DFT results

r2SCAN, against HSE06's band edges run on triclinic Al17O21N3 [P1], point defect Cr_Al finished: donor ionization energy = 4.33 eV, acceptor charge transition level referenced to the VBM = 5.26 eV, deepest defect transition level, from the nearer of the VBM and CBM = 1.54 eV, defect emission peak energy = 3.33 eV, classical barrier for nonradiative carrier capture = 2.76 eV
r2SCAN+rVV10, against HSE06's band edges run on monoclinic Ag2In2Se3S [C2], point defect Pt_In finished: donor ionization energy = 0.86 eV, acceptor charge transition level referenced to the VBM = 0.96 eV, deepest defect transition level, from the nearer of the VBM and CBM = 0.31 eV
r2SCAN, against HSE06's band edges run on tetragonal Mg3BN3 (magnesium boronitride) [P4/mmm], point defect Au_i finished: donor ionization energy = 0.21 eV, deepest defect transition level, from the nearer of the VBM and CBM = 0.21 eV
r2SCAN, against HSE06's band edges run on tetragonal MgHgSi2P4 [I-4], point defect S_i finished: donor ionization energy = 1.78 eV, deepest defect transition level, from the nearer of the VBM and CBM = 0.42 eV